Al₂Ge₄O₁₁ (space group P1̄) was studied in LDA, where its hole effective mass (harmonic mean over directions) equals 3.034 m₀. ferroelectric lithium metatantalate (space group R3c) was studied in PBE, where its calculated minimum direct energy gap equals 3.796 eV. When LiTaO3 (R3c) is measured, the smallest direct gap is 4.9 eV (298 K). YGa₃ (space group Pm3̄m) was studied in LDA, where its formation enthalpy equals -0.61 eV atom⁻¹. Within r2SCAN, CrW₃CN₃ (space group P3m1) is found to have a density of states within about 0.2 eV of the Fermi energy of 0.465 states/eV per atom.